DFT results

| formula | symmetry | theory | mean atomic volume [Å³/atom] |
|---|---|---|---|
| BiSbV2O8 | Pnc2, orthorhombic | DFT (r2SCAN) | 13.3 |
| Bi4SO3Te2 | C222, orthorhombic | DFT (r2SCAN) | 22.2 |